Simulation summary

At the PBEsol ΔSCF on r2SCAN+rVV10 geometries level, a surface Zr atom (bonded to 7 O; 1.6 Å below the adsorbate-free surface's top heavy atom) beside reacted H2S (split into SH (on Zr) and H (on O)) on hydroxylated m-ZrO2(-111) at a bridging OH coverage of 4.5 nm⁻² (coverage 0.75 per nm²) (remark: its lab check passed, but had no case like this; other products may be lower; less sure for a transition metal in a compound) shows a XPS chemical shift of Zr 3d5/2 from the substrate component of -0.19 eV.